DFT results

## the reaction CH3CH(CH3)OH* → CH3CH(CH3)O* + H* on Ru(0001) precovered with 2.9 CH2CHCH2 per nm², 1.02 nm² cell
r²SCAN+rVV10//rev-vdW-DF2 results
remark: the same calculation in rev-vdW-DF2 missed its lab check on clean surfaces' barriers; any barrier to entering the layer is left out
saddle-point energy with respect to the gaseous reactant: -0.36 eV

## decomposition of adsorbed SiH(CH₃)₃ to adsorbed SiH(CH₃)₂ and adsorbed CH₃ on Mo(110) with 5.3 preadsorbed I atoms per nm², 1.12 nm² cell
RPBE//rev-vdW-DF2 results
remark: the barrier may be too high, as the path starts above the reactants' lowest state; the layer rearranges into a higher form than its reference, and a lower one may exist; only an estimate, as no saddle converged
saddle-point energy with respect to the gaseous reactant: 2.65 eV
change in transition-state energy from the clean surface, with both energies relative to the gas: 1.02 eV

## the reaction Rh(EtCp)(cod)* → Rh(cyclo[CH2CH2CHCHCH2CHCHCH])(EtCp)* + H* on Rh(211) precovered with 11.2 H per nm², 1.78 nm² cell, cod: 1,5-cyclooctadiene
rev-vdW-DF2 results
remark: this method missed its lab check on clean surfaces' barriers; the barrier may be too high, as the path starts above the reactants' lowest state
saddle-point energy with respect to the gaseous reactant: -1.36 eV
change in transition-state energy from the clean surface, with both energies relative to the gas: 1.40 eV